At the a mean-field microkinetic model on r2SCAN+rVV10//rev-vdW-DF2 (worse than guessing on published processes) level, thermal ALD of Ru on Ru(0001) from Ru3(CO)12, then H2 (doses: 10 Pa for 2 s then 100 Pa for 10 s, with 5 s purges) (remark: this model missed its lab check; the model has no sink for the precursor's carbon, so any that stays limits growth; unlimited, CVD-like growth from an endless supply of gas, with solid C favoured) shows a net Ru growth per cycle (200 °C) of 86 atoms/nm², a net Ru growth per cycle (300 °C) of 22000 atoms/nm² and a net Ru growth per cycle (400 °C) of 220000 atoms/nm².